Calculated properties

Eu2CuZnSn2 in P3m1
functional: DFT (r2SCAN)
density: 7.47 g/cm³
energy above competing phases: 17 meV/atom
cohesive energy: 3.27 eV/atom
states at Fermi level: 0.85 per eV per atom

Si in R-3
functional: DFT (PBE)
density: 2.65 g/cm³
energy above competing phases: 342 meV/atom
cohesive energy: 4.22 eV/atom
states at Fermi level: 0.39 per eV per atom
measured: Si (Fd-3m): density 2.33 g/cm³ (bulk), cohesive energy 450 kJ/mol (enthalpy of sublimation)

scheelite-type lead(II) molybdate
functional: DFT (r2SCAN)
density: 6.79 g/cm³
energy above competing phases: -87 meV/atom
cohesive energy: 5.28 eV/atom
measured: density 6.95 g/cm³ (X-ray density)

RuRe₃O₁₂ in P321
functional: DFT (r2SCAN)
density: 3.93 g/cm³
cohesive energy: 5.45 eV/atom

Rb₂BeP₂ in Cmc2₁
functional: DFT (r2SCAN)
density: 3.15 g/cm³
energy above competing phases: 46 meV/atom
cohesive energy: 2.93 eV/atom

U₃Si₂C₂ in I4/mmm
functional: DFT (r2SCAN)
density: 11.05 g/cm³
energy above competing phases: 322 meV/atom
cohesive energy: 5.91 eV/atom
states at Fermi level: 1.23 per eV per atom

BaBeSiO₄ in Cm
functional: DFT (r2SCAN)
density: 4.14 g/cm³
energy above competing phases: 8 meV/atom
cohesive energy: 6.31 eV/atom

CaPdAs in P6₃/mmc
functional: DFT (r2SCAN)
density: 5.75 g/cm³
cohesive energy: 4.07 eV/atom
states at Fermi level: 0.79 per eV per atom

caesium auride in P6₃/mmc
functional: DFT (PBE)
density: 5.35 g/cm³
energy above competing phases: 28 meV/atom
cohesive energy: 2.17 eV/atom
measured: CsAu (CsCl type, Pm-3m): density 7.065 g/cm³

Hf4Rh7Si6 in Im-3m
functional: DFT (r2SCAN)
density: 10.41 g/cm³
energy above competing phases: -2 meV/atom
cohesive energy: 6.43 eV/atom
states at Fermi level: 0.31 per eV per atom

Mn2FeBr3Cl3 in Pmn21
functional: r2SCAN+U
density: 3.88 g/cm³
energy above competing phases: 45 meV/atom

Rb₂LuYO₄ in P3̄m1
functional: DFT (r2SCAN)
density: 6.23 g/cm³
energy above competing phases: 4 meV/atom
cohesive energy: 5.61 eV/atom

beta-niobium subcarbide
functional: DFT (r2SCAN)
density: 7.80 g/cm³
energy above competing phases: 21 meV/atom
cohesive energy: 7.40 eV/atom
states at Fermi level: 0.37 per eV per atom
measured: Nb2C (Mo2C type, hexagonal, P63/mmc): density 7.85 g/cm³ (calculated from the lattice); Nb2C (hexagonal, P63/mmc): cohesive energy 8.1 eV per atom (atomization energy from thermochemical data at 298 K)

Ta5Ge3B in P63/mcm
functional: DFT (r2SCAN)
density: 13.82 g/cm³
energy above competing phases: 12 meV/atom
cohesive energy: 6.90 eV/atom
states at Fermi level: 0.43 per eV per atom

LiFe₂TiO₆ in P1
functional: DFT (r2SCAN)
density: 4.44 g/cm³
cohesive energy: 5.42 eV/atom

Li5Al2Cr3O10 in P-1
functional: DFT (PBE)
density: 3.89 g/cm³
energy above competing phases: 14 meV/atom
cohesive energy: 5.24 eV/atom

vanadium antimonate in I4₁md
functional: DFT (PBE)
density: 5.75 g/cm³
energy above competing phases: 125 meV/atom
cohesive energy: 5.19 eV/atom
states at Fermi level: 0.21 per eV per atom
measured: VSbO4 (P42/mnm): density 5980 kg/m³

Cs2KBiBr6 in P-3m1
functional: r2SCAN+rVV10
density: 4.01 g/cm³
energy above competing phases: 37 meV/atom
cohesive energy: 2.96 eV/atom

SrMgSn in Pnma
functional: hybrid DFT (HSE06)
density: 4.31 g/cm³
energy above competing phases: -142 meV/atom

sodium tetrahydrogallate in Cmcm
functional: DFT (r2SCAN)
density: 2.06 g/cm³
energy above competing phases: -32 meV/atom
cohesive energy: 2.37 eV/atom

LaRuSi in P4/nmm
functional: optB86b-vdW
density: 7.05 g/cm³
energy above competing phases: -34 meV/atom
states at Fermi level: 0.75 per eV per atom

TiCu₄Be in R3m
functional: DFT (r2SCAN)
density: 7.35 g/cm³
energy above competing phases: 24 meV/atom
cohesive energy: 4.11 eV/atom
states at Fermi level: 0.15 per eV per atom

Heusler ScNi₂Sn in Fm3̄m
functional: DFT (r2SCAN)
density: 7.80 g/cm³
energy above competing phases: 4 meV/atom
cohesive energy: 4.68 eV/atom
states at Fermi level: 0.57 per eV per atom

SrCu₄Sn₂ in I4/mcm
functional: DFT (PBE)
density: 7.20 g/cm³
energy above competing phases: 30 meV/atom
cohesive energy: 3.37 eV/atom
states at Fermi level: 0.31 per eV per atom

LaOsO4 in C2/c
functional: DFT (r2SCAN)
density: 8.49 g/cm³
cohesive energy: 6.11 eV/atom

Ti2AgC in P63/mmc
functional: DFT (r2SCAN)
density: 6.34 g/cm³
cohesive energy: 5.49 eV/atom
states at Fermi level: 0.62 per eV per atom

Mn₄AsBr₅ in I4̄
functional: r2SCAN+U+rVV10
density: 4.55 g/cm³
energy above competing phases: 69 meV/atom

KBaTa₂S₆ in P3̄m1
functional: DFT (r2SCAN)
density: 4.98 g/cm³
cohesive energy: 5.21 eV/atom
states at Fermi level: 0.03 per eV per atom

Li₈SnSi in R3m
functional: DFT (r2SCAN)
density: 1.99 g/cm³
energy above competing phases: 38 meV/atom
cohesive energy: 2.34 eV/atom
states at Fermi level: 0.18 per eV per atom

silver(I) iodide in Cmcm
functional: r2SCAN+rVV10
density: 7.10 g/cm³
energy above competing phases: 85 meV/atom
cohesive energy: 2.50 eV/atom
measured: AgI (iodyrite, P63mc): density 5.7 g/cm³ (calculated from X-ray cell); AgI (phase not stated): cohesive energy 2.3 eV per atom

cubic Laves phase CaRh₂
functional: DFT (PBE)
density: 7.55 g/cm³
energy above competing phases: -242 meV/atom
cohesive energy: 4.86 eV/atom
states at Fermi level: 1.29 per eV per atom

tetragonal MgTi₂O₄
functional: DFT (r2SCAN)
density: 4.01 g/cm³
cohesive energy: 6.30 eV/atom
measured: MgTi2O4 (spinel, Fd-3m): density 4.05 g/cm³ (pycnometry)